luzonite Ga3AlAs4 [P-43m], O on As's site, an ordered alloy | r2SCAN | nearest-neighbour O–Al distance, charge state -1 1.76 angstrom | O displacement from the ideal lattice site, charge state -1 0.83 angstrom
GaAl3P4 [P-43m], O on P's site, an ordered alloy | DD-RSH-CAM | nearest-neighbour O–Al distance, charge state +1 1.92 angstrom | O displacement from the ideal lattice site, charge state +1 0.50 angstrom | nearest-neighbour O–Al distance, charge state 0 1.89 angstrom | O displacement from the ideal lattice site, charge state 0 0.64 angstrom | nearest-neighbour O–Al distance, charge state -1 1.84 angstrom | O displacement from the ideal lattice site, charge state -1 0.84 angstrom